- unsupported 2-cation-layer (111) slab cleaved from ferroelectric o-Hf$_{0.5}$Zr$_{0.5}$O$_2$ (Pca21), P ∥ c, alternating Hf/Zr planes, 1 × (OH⁻ on the P+ face, H⁺ on the P− face) adsorbed per 45 Å²: LDA on r2SCAN+rVV10 geometries (remark: not checked against measurements; sensitive to the arrangement of H) vacuum level difference between the polar faces (positive minus negative) 0.37 eV
- a free-standing (100) film of 6 cation layers cut from rutile (P42/mnm) TiO2, 2×2 cell, with 3 × (O replaced by NH) on each face per 54 Å² cell: r2SCAN+rVV10 (remark: not checked against measurements) in-plane cation–anion polar displacement magnitude δ$_∥$ at the film center 0.032 Å, unsigned cation–anion polar displacement along the film normal at mid-thickness 0.000 Å
- La$_2$Si$_2$O$_7$ in non-crystalline form, reaction Si-O + H2O → Si-OH + H-O of one molecule with one Si-O bond, at one 1.61 Å bond picked for a low transition state, with the attacked Si bonded to 4 O, and the leaving O to 1 Si and 2 La at angles of 115° and 144° to the bond, in the product: r2SCAN+rVV10 (remark: a learned potential made the glass; other bonds change too; the attacked bond doesn't fully break) Bader charge on Si at the site of attack 3.23 e, q$_{Bader}$(leaving O) -1.44 e, Bader charge on the O atom of the molecule -1.43 e, atoms-in-molecules (AIM) net charge of the transferred hydrogen 0.63 e
- tetragonal Hf$_{0.5}$Zr$_{0.5}$O$_2$ in P42/nmc with non-compensating O vacancies at 4.69% of the O sites, zero external stress, random alloy modelled by one Hf$_{16}$Zr$_{16}$O$_{61}$ SQS: HSE (remark: the same calculation in r2SCAN+rVV10 missed its lab check) mean static dielectric constant at fixed strain 58.7, minimum principal static dielectric constant (clamped, constant strain) 18.3, intermediate principal value of the clamped static dielectric tensor 71.0, largest principal static relative permittivity ε^S 86.9
- w-AlN:Sc with Sc at 25% of cation sites, (0001) film, biaxial strain ε = +3%, one quasi-random cation arrangement in an Al$_{36}$Sc$_{12}$N$_{48}$ cell: GGA-PBEsol (remark: the same calculation in r2SCAN+rVV10 missed its lab check) k$_t$^2 37.9 %
- thermal ALD of Rh on Rh(111) from RhCl3, then CH3CH2I, then H2, doses: 10 Pa for 2 s then 100 Pa for 10 s then 100 Pa for 10 s, with 5 s purges: a mean-field microkinetic model on r2SCAN+rVV10//rev-vdW-DF2 (worse than guessing on published processes) (remark: this model missed its lab check; the slab's lower magnetic state isn't used; unlimited, CVD-like growth from an endless supply of gas) net Rh gain per ALD cycle at a substrate temperature of 400 °C 6.5 atoms/nm²
- Cl2 adsorbed on bare Si(100), with buckled dimers (p(2×2)), coverage 0.85 per nm², reacted: split into 2 × Cl (on Si), 1 Cl-Cl bond opened: ωB97M-V//r2SCAN+rVV10 (remark: the same calculation in r2SCAN+rVV10 missed its lab check) adsorption energy of the reacted state relative to the gas-phase molecule (negative if exothermic) -5.74 eV
- [In(H$_2$O)$_6$]^3+ + HO$_2$^- <=> [In(HO$_2$)(H$_2$O)$_5$]^2+ + H$_2$O (aqueous), ligand, in any protonation state: peroxide: ωB97M-V/SMD//B3LYP-D4 with 12 explicit outer waters (remark: this method missed its lab check; the method's mean absolute error on like measurements is 1.8 log units) decadic logarithm of the complexation constant at 25 °C 7.1, standard Gibbs free energy of reaction at 25 °C -40.6 kJ/mol